DFT results

reaction Ni(dmap)* → Ni(CH3N(CH3)CHCH(CH3)O)* + H* on Ni/Si-terminated NiSi(111), dmap: 1-dimethylamino-2-propoxide
functional: harmonic transition-state theory on rev-vdW-DF2
remark: this method missed its lab check on barriers
log10(k1/s⁻¹), forward step, T = 200 °C: -2.1
log10(k1/s⁻¹), forward step, T = 300 °C: 0.5
log10(k1/s⁻¹), forward step, T = 400 °C: 2.4
log10 of the reverse rate constant in s⁻¹ at 300 °C, per site at unit coverages: 1.2

beta-gallium(III) oxide, interstitial H next to a F-for-O substitution (H(i)–F(O)), charge 0, at a 3-fold site of O, C1 symmetry, atom: the defect's H, with 2 Ga as neighbours
functional: r²SCAN
Einstein frequency along the stiffest axis (all other atoms fixed): 1815 cm^-1
Einstein-oscillator wavenumber ν̃_E for one atom vibrating along its second-stiffest axis in an otherwise rigid lattice: 1313 cm^-1
Einstein-oscillator wavenumber ν̃_E for one atom vibrating along its axis of smallest force constant in an otherwise rigid lattice: 1005 cm^-1

amorphous In-Zn oxide (In:Zn = 1:5)
functional: HSE
remark: a learned potential made the glass; this method's gaps are too narrow, to judge by measurements; larger cells give narrower gaps
calculated band gap counting localised tail states as part of the bands: 2.04 eV

second transition state in the aqueous cleavage of the Ge-O bond of GeF3-OSiH3 (a cluster model of SiGe's oxide) by HF, 3 further explicit waters, etchant at 1 mol/L, associative path; at this point: Ge-F forms and H transfer
functional: ωB97M-V/SMD//B3LYP-D4
Ge-O Wiberg bond order (bond to the leaving group): 0.74
IAO atomic charge at the Ge centre: 1.90 e
IAO charge q(O) of the leaving atom: -0.97 e

a-InGaZnO4 (low density, 5.53 g/cc), O atom (bonded to 1 In, 1 Ga and 1 Zn; to 1 In, 1 Ga and 2 Zn without the defect; 2.74 Å from the defect) at an O vacancy holding one H (charge +1; as H on metal; the missing O was bonded to 2 In and 1 Ga; nearest metals In at 2.0 Å, In at 2.2 Å, Ga at 2.9 Å, Ga at 3.1 Å and Zn at 3.2 Å)
functional: LAK on r2SCAN geometries
remark: such values missed their lab check; a learned potential made the glass
¹⁷O quadrupole coupling C_Q (eQV_zz/h): 3.68 MHz

gas-phase dissociative ionization e⁻ + RhCp(CO)(NCMe) → RhCp(CO)⁺ + MeCN + 2 e⁻, NCMe: acetonitrile
functional: B2GP-PLYP-D3(BJ)//ωB97X-D3(BJ)
remark: not checked against measurements
thermochemical threshold Eth(0 K): 8.38 eV

bare copper(111), HfCl4 adsorbed on a full inhibitor layer of diethyl sulfide (bound by Et2S → C4H9S* + ½ H2; 2.7 per nm²), 1.48 nm² slab cell, gas phase at 10 Pa
functional: transition-state theory on optB88-vdW//r2SCAN+rVV10
remark: not checked against measurements; the inhibitors move aside, over an unknown barrier; with estimated vibrations
log₁₀ of the equilibrium fractional surface coverage of the undissociated molecule at 250 °C, reactions excluded: -5.2

aqueous-phase [TiBr(OH)3(H2O)2], octahedral structure, 2S + 1 = 1
functional: ωB97M-V/SMD//B3LYP-D4 with 12 explicit outer waters
total charge on the outer waters from IAO population analysis: 0.21 e

amorphous In-Ga-Zn oxide (In:Ga:Zn = 4:1:1), O atom (bonded to 2 In and 2 Ga; 3.11 Å from the defect) at an O vacancy (charge 0; the missing O was bonded to 2 In and 2 Ga; nearest metals Ga at 1.5 Å, Ga at 1.7 Å, In at 2.3 Å, In at 2.4 Å and Ga at 3.4 Å)
functional: r²SCAN
remark: not checked against measurements; a learned potential made the glass; the structure isn't a minimum in HSE06; with the core hole its sign may differ
ΔEB(O 1s, initial state) with respect to the pristine-film O average: 0.49 eV
ΔEB(O 1s, initial state) with respect to the same site in the defect-free cell: 0.08 eV

bare ruthenium(0001), reaction Ru(EtCp)(dmpd) → C14H19Ru* + H* (by C-H scission; Ru(EtCp)(dmpd) = (2,4-dimethylpentadienyl)(ethylcyclopentadienyl)ruthenium) at a full inhibitor layer of butylphosphonic acid (bound by BuPO3H2 → PC4H10O3* + ½ H2; 5.7 per nm²), less one molecule per cell,, 1.57 nm² slab cell, gas phase at 10 Pa
functional: transition-state theory on rev-vdW-DF2//r2SCAN+rVV10
remark: not checked against measurements; a higher saddle may lie on the way; an unconfirmed saddle; the reference layer relaxed to a lower form; with estimated vibrations
activation energy for reaction out of the adsorbed state from the Arrhenius equation at 250 °C: 3.12 eV
log10 of the forward rate constant from the adsorbed state (s⁻¹) at 250 °C: -16.0
base-10 logarithm of the reactive sticking coefficient, 250 °C: -31.2

surface reaction N(CH3)2(ads) + HCOOH(ads) → HN(CH3)2(ads) + HCOO(ads) on Mo(321)
functional: RPBE//rev-vdW-DF2
activation energy relative to the separately adsorbed reactants: 1.69 eV

the reaction cyclo[CCCH2CHCHCHCH2CH]* + O* → cyclo[CCCH2CHCHCCH2CH]* + OH* on Rh(211)
functional: rev-vdW-DF2
remark: this method missed its lab check
activation energy relative to the separately adsorbed reactants: 2.01 eV